DFT results

Formula	Symmetry	System	Method	Remark	Result
hydroxylated monoclinic HfO2(-111), with 2.3 terminal OH and 2.3 bridging OH per nm²	-	reaction O-H* + Ta(NMe2)5 → O-Ta(NMe2)4* + HNMe2 (first ligand exchange), 1.31 nm² cell	RPBE//r²SCAN+rVV10	r2SCAN+rVV10 missed its lab check on barriers; a barrierless path may exist; the path ends above the lowest product, and the step's own rise may be far lower	overall barrier (largest rise from any state to a later one, desorption included) 1.39 eV
parallel bilayer of GaSe-type InS on SnSe2 sliding from AbC AbbA to AbC BccB stacking	-	stacking listed bottom to top, anions in uppercase, layers strained to a common in-plane lattice constant	rev-vdW-DF2	not checked against measurements	lattice constant 3.859 Å; change in the electrostatic potential step (vacuum above minus below) -4.1 mV; switchable 2D polarization (half the magnitude of the change in the vertical dipole per area) 0.018 pC/m
SiH3N(CH3)2 adsorbed on Ni-terminated δ-Ni2Si(100) (axes b < a < c) precovered with 22.9 Ni per nm²	-	A = 1.05 nm²	RPBE//rev-vdW-DF2	the same calculation in rev-vdW-DF2 missed its lab check on clean surfaces; a pose with a barely broken bond is lower; an adsorbed state may be short-lived; it may split as it lands	adsorption energy (negative if bound) -0.86 eV
rhombohedral LaAlO3	-	Al-site Bi, lowest formation energy configuration for each q	DFT (r2SCAN)	not checked against measurements	transition level above valence band (+2/0) 2.21 eV
α-cristobalite SiO2(101) with 4.9 single Si-OH groups per nm²	-	reaction O-V(C5H5)* + H2O → O-V(OH)* + CpH (co-reactant's ligand exchange; following O-H* + VCp2 → O-V(C5H5)* + CpH; the grafted V is bonded to one O and one OH of the surface), surface supercell of 1.63 nm²	rev-vdW-DF2//r²SCAN+rVV10	r2SCAN+rVV10 missed its lab check on barriers; a lower path may exist	activation barrier (from the adsorbed state) 0.99 eV; transition-state energy (relative to the separated reactants) 0.21 eV; reverse barrier (from an intermediate) 0.83 eV; overall barrier (largest rise from any state to a later one, desorption included) 1.67 eV
single Ir interstitial in silicon-rich amorphous SiN:H with 13% H content	-	charge state 0, averaged over the lowest-energy site in each cell	PBEsol on r²SCAN geometries	not checked against measurements; the glass is a bond-switching model; an electronic state is unsure	solution energy (against bulk Ir) 0.39 eV; solution energy (against a free Ir atom) -7.99 eV
initially bare Al(111), then modified (added O: 1.2 per nm²)	-	recoil ejection of Al from the surface, kick along the outward normal to the Al atom, which has 9 Al-Al and 1 Al-O bonds to the surface and lies 0.76 Å below the highest atom, 0.83 nm² cell at 0 K	r²SCAN molecular dynamics	not checked against measurements	outward kinetic energy left to the Al once it has escaped (estimated after a recoil of 5.224 eV) 0.00 eV; outward kinetic energy left to the Al once it has escaped (estimated after a recoil of 7.224 eV) 2.20 eV
clean W(110)	-	band of the bend of CH bonded to two C and two W (mixed with the C-C stretch of CH bonded to two C and W; one mode per cell) at the reacting site after the step aniline → NHPh* + H* (aniline dissociates at a bond to H), simulation cell of 1.1 nm²	r²SCAN+rVV10	not checked against measurements; the product may have lower forms	infrared intensity (per cell, field normal to the surface) 6.3 km/mol
nitrogen substituting for oxygen near the interface of amorphous SiO2 on amorphous InGaZnO4	-	6.5 Å deep in the a-InGaZnO4 layer measured from interface 1, bonded to 1 Ga, 1 In and 1 Zn	HISS	one site in one model; includes a wider rearrangement of the stack; not converged with the cell's size; an unsure charge correction; the same calculation in HSE06 missed its lab check	effective correlation energy U (charge +3) -0.58 eV
CH3C(CH2)N adsorbed on Co-precovered (2.7 nm⁻²) Si-terminated CoSi2(111)	-	A = 1.12 nm²	rev-vdW-DF2	-	shortest bond from adsorbate C to surface Si 1.96 Å; shortest bond from adsorbate N to surface Si 1.76 Å; shortest bond from adsorbate N to surface Co 1.94 Å; longest C-H bond length within the adsorbate 1.11 Å; longest C-C bond length within the adsorbate 1.50 Å; C-N bond length within the adsorbate 1.30 Å
β-ZrF4(100)	-	ligand transfer F* + TiCl4 → Cl* + TiFCl3, which hands Cl to a top Zr atom (originally bonded to 6 F; already with 2 Cl in place of as many F), 1.54 nm² cell	RPBE//r²SCAN+rVV10	r2SCAN+rVV10 missed its lab check on barriers; a higher saddle may lie on the way; other bonds change too; the barrier may be largely the molecule's release from another site; the saddle may be that of another motion	activation barrier (from the adsorbed state) 0.61 eV; transition-state energy (relative to the separated reactants) 1.40 eV; reverse barrier (from an intermediate) 0.91 eV; overall barrier (largest rise from any state to a later one, desorption included) 1.40 eV
amorphous In-Ga oxide (In:Ga = 1:2)	-	Ga atom (bonded to 5 O; to 4 O without the defect; 2.43 Å from the defect) at interstitial H (charge +1; as a hydroxyl; nearest metals Ga at 2.3 Å, Ga at 2.4 Å, In at 2.5 Å, Ga at 3.0 Å and In at 3.0 Å)	DFT (r2SCAN)	not checked against measurements; a learned potential made the glass; without the cell's charged background, about 0.2 eV higher per unit of positive charge; with the core hole its sign may differ	initial-state Ga 1s binding-energy shift (relative to its element's mean in the defect-free film) -0.15 eV; initial-state Ga 1s binding-energy shift (relative to the same atom without the defect) 0.10 eV
α-Al2O3	R-3c	C on O's site next to Ca on Al's site, charge 0, spin 1/2, about C1 symmetry, nucleus: O with 4 Al at 1.85 to 1.96 Å, 2.58 Å from the atom with the most spin	hybrid DFT (HSE06)	this charge is never the stable one	isotropic ¹⁷O hyperfine coupling a -25.4 MHz; axial ¹⁷O hyperfine coupling b (A∥ = a + 2b) -7.22 MHz; quadrupole coupling eQVzz/h of ¹⁷O 2.50 MHz; field-gradient asymmetry η 0.84; net spin on the atom (in its Voronoi cell) 0.044 electrons; net s spin on the atom (in its PAW sphere) 0.003 electrons
step cyclo[C(CH3)CH(O)CHCHCH]* → (C5H4CH3)* + O* on Ir(100)	-	-	rev-vdW-DF2	-	C-O distance in the transition state (breaking bond) 1.92 Å; magnitude of the transition state's imaginary frequency (rigid slab) 375 cm-1; net Bader charge on the adsorbate in the transition state -0.73 e; zero-point correction to the forward barrier -0.10 eV
amorphous InGaZnO4 generated with a cooling rate of 3 K/ps	-	O atom (bonded to 1 In, 1 Ga and 2 Zn; 3.29 Å from the defect) at an O vacancy with one H 3.7 Å away (charge -1; as H on metal; the missing O was bonded to 1 In, 1 Ga and 2 Zn; the metals nearest to the vacant site are Ga at 1.2 Å, Ga at 1.7 Å, Ga at 2.8 Å, Zn at 3.0 Å and In at 3.3 Å)	HSE06 on r²SCAN geometries	such values missed their lab check; a learned potential made the glass; it may ionize in a larger cell; metals trap two of the electrons, and in HSE06 such forms are almost never as stable as charge +1; the sign means little, as η is near 1	quadrupole coupling C_Q of ¹⁷O -3.20 MHz
perovskite superlattice with BaTiO3 and BaSnO3 layered parallel to the (001) plane	-	alternating 1 and 1 cation planes, zero stress	HSE06 on r²SCAN+rVV10 geometries	not checked against measurements	energy relative to 0.5 perovskite BaTiO3 + 0.5 perovskite BaSnO3 -4.8 meV per formula unit